Calculated properties

When Cs<sub>2</sub>HgF (C2/m, no. 12) is calculated with r²SCAN+rVV10, the average Bader volume of Cs is 42.0 Å³, the average Bader volume of Hg is 47.7 Å³ and the average Bader volume of F is 19.2 Å³.

We ran r2SCAN meta-GGA on Tc<sub>6</sub>PdPt (P-6m2, no. 187) and found that its average Bader volume of Tc is 13.6 Å³, its average Bader volume of Pd is 15.4 Å³ and its average Bader volume of Pt is 17.6 Å³.

When C<sub>8</sub>H<sub>12</sub>Cl<sub>2</sub>CuN<sub>6</sub> (P2<sub>1</sub>/c, no. 14) is calculated with r²SCAN+rVV10, the average Bader volume of Cu is 11.0 Å³, the average Bader volume of C is 8.4 Å³, the average Bader volume of N is 12.9 Å³, the average Bader volume of H is 5.8 Å³ and the average Bader volume of Cl is 30.0 Å³.

When NiRh<sub>5</sub>Pt<sub>6</sub> (Immm, no. 71) is calculated with r2SCAN meta-GGA, the average Bader volume of Ni is 10.1 Å³, the average Bader volume of Rh is 13.5 Å³ and the average Bader volume of Pt is 15.8 Å³.

When SrAg<sub>2</sub> (Imma, no. 74) is calculated with r2SCAN meta-GGA, the average Bader volume of Sr is 20.5 Å³ and the average Bader volume of Ag is 28.0 Å³.

When Ba2Pt3AuGe4 (P-4m2) is calculated with r2SCAN meta-GGA, the average Bader volume of Ba is 23.7 Å³, the average Bader volume of Pt is 24.4 Å³, the average Bader volume of Au is 23.0 Å³ and the average Bader volume of Ge is 17.3 Å³.

We ran r2SCAN meta-GGA on PdAs2O6 (P-31m) and found that its average Bader volume of Pd is 14.4 Å³, its average Bader volume of As is 5.9 Å³ and its average Bader volume of O is 11.5 Å³.

When TaRh<sub>2</sub>Pt<sub>4</sub> (C2/m, no. 12) is calculated with r2SCAN meta-GGA, the average Bader volume of Ta is 11.7 Å³, the average Bader volume of Rh is 14.4 Å³ and the average Bader volume of Pt is 16.2 Å³.

We ran r2SCAN meta-GGA on AgAu6In (Amm2) and found that its average Bader volume of Ag is 15.7 Å³, its average Bader volume of Au is 18.7 Å³ and its average Bader volume of In is 15.4 Å³.

When C<sub>14</sub>H<sub>32</sub>MgN<sub>10</sub>O<sub>16</sub> (P-1, no. 2) is calculated with r²SCAN+rVV10, the average Bader volume of Mg is 4.6 Å³, the average Bader volume of C is 6.4 Å³, the average Bader volume of O is 17.2 Å³, the average Bader volume of N is 13.7 Å³ and the average Bader volume of H is 3.2 Å³.

When Ba<sub>2</sub>AsAt (R-3m, no. 166) is calculated with r²SCAN+rVV10, the average Bader volume of Ba is 30.8 Å³, the average Bader volume of As is 48.5 Å³ and the average Bader volume of At is 59.8 Å³.

We ran r2SCAN meta-GGA on YCo<sub>3</sub>H<sub>2</sub> (R-3m, no. 166) and found that its average Bader volume of Y is 14.1 Å³, its average Bader volume of Co is 13.3 Å³ and its average Bader volume of H is 5.3 Å³.

We ran r²SCAN+U on KMnPaO5 (C2/c) and found that its average Bader volume of K is 19.5 Å³, its average Bader volume of Mn is 9.4 Å³, its average Bader volume of Pa is 16.0 Å³ and its average Bader volume of O is 17.2 Å³.

We ran r²SCAN+rVV10 on K<sub>2</sub>CaSn<sub>2</sub>S<sub>4</sub> (C2/m, no. 12) and found that its average Bader volume of K is 22.1 Å³, its average Bader volume of Ca is 13.1 Å³, its average Bader volume of Sn is 26.6 Å³ and its average Bader volume of S is 35.8 Å³.

When Cs<sub>2</sub>KGa<sub>3</sub>F<sub>12</sub> (R-3m, no. 166) is calculated with r2SCAN meta-GGA, the average Bader volume of Cs is 36.7 Å³, the average Bader volume of K is 18.8 Å³, the average Bader volume of Ga is 6.5 Å³ and the average Bader volume of F is 15.0 Å³.

We ran r2SCAN meta-GGA on Ca3ZnON2 (P4/mmm) and found that its average Bader volume of Ca is 12.4 Å³, its average Bader volume of Zn is 18.4 Å³, its average Bader volume of O is 16.6 Å³ and its average Bader volume of N is 17.3 Å³.